The band of the symmetric Si-H stretch of SiH3 bonded to Ge (one mode per cell) at the reacting site before the step SiH3* → SiH* + H2(g) (at two bonded surface atoms (Ge-SiH3 and Ge-H)) on Si(110) covered with hydrogen except at the reacting site (1.3 nm² cell) was studied in rev-vdW-DF2, where its harmonic wavenumber equals 2123 cm-1.